Formula  Space group  Case  Theory  Result
HfTi3CrC5  R3m  -  r2SCAN  formation energy -0.8 eV/atom
Ga6As3P2Sb  Cm, monoclinic  uniaxially strained by +3% along [001]  GFN1-xTB (tight binding)  volume 26 Å³/atom
Ta2WZrSe8  P-6m2, hexagonal  -  r²SCAN+D3(BJ)  volume 23 Å³/atom
Cs2ScI5  P4/mmm, tetragonal  uniaxially strained by -0.75% along [001]  MS-PBEl  mean electron effective mass 2.98 m_e